DFT results

Hf2CS MAX phase
functional: PBEsol
phonon-limited temperature coefficient of resistivity α (300 K): 0.42 % per K

CuAu-type BiNa
functional: PBEsol
phonon-limited temperature coefficient of resistivity α (300 K): 0.34 % per K

intermetallic NaGa4 (space group I4/mmm, no. 139)
functional: PBEsol
phonon-limited temperature coefficient of resistivity α (300 K): 0.35 % per K

BaPtSi (space group P213)
functional: PBEsol
phonon-limited temperature coefficient of resistivity α (300 K): 0.37 % per K

Pd3Pb2S2 (palladium lead sulfide) (space group R-3m, no. 166)
functional: PBEsol
phonon-limited temperature coefficient of resistivity α (300 K): 0.35 % per K

Hf2CAs (space group P63/mmc)
functional: PBEsol
phonon-limited temperature coefficient of resistivity α (300 K): 0.40 % per K